Simulation summary

At the PET-OMat-S (machine-learned potential) level, tetragonal Ag4SnBi (space group P4/mmm, No. 123) shows a bulk modulus K of 64 GPa.
According to PET-MAD-S 1.6 (machine-learned potential), hexagonal ordered Zr2BSn0.5Ge0.5 (space group P-6m2, No. 187) has a bulk modulus K of 103 GPa.
At the SG4 level, Ca6AlPbO2 (space group Fm-3m) shows a bulk modulus K of 55 GPa.
At the CHGNet 0.3.0 (machine-learned potential) level, Sr2CoO3 (space group Immm) shows a bulk modulus K of 68 GPa.